Calculated properties

According to PET-OMat-S (machine-learned potential), Zr4Al in I4/mmm (remark: without LO-TO splitting) has an ω_max(Γ) of 270 cm^-1.
According to BEEF-vdW, RuCu2Al4 in Cmmm has an elastic-constant Debye temperature TD of 499.0 K.
According to rVV10, ordered HfTe1.25S0.75 in Cm has a mean atomic volume of 28.6 Å³/atom.
At the r²SCAN level, VNiSi in Pnma (strained +0.75% in shear between [001] and [100]) shows a DOS near EF (about ±0.4 eV) of 0.724 states/eV per atom, an elastic strain energy of 0.213 meV atom⁻¹ and a shear stress of 0.784 GPa.